Calculated properties

| crystal | symmetry | system | functional | result |
|---|---|---|---|---|
| Rb2PbSnCl6 | P4/mmm | - | DFT-PBE | hole mass (harmonic mean over directions) 0.154 m_e |
| AlGa₃In₂N₆ | Cm | -0.75% isotropic strain within the (100) plane | DFT-PBEsol | longest distance from In to its first shell of neighbours 2.175 Å; strain normal to the (100) plane 0.375 % |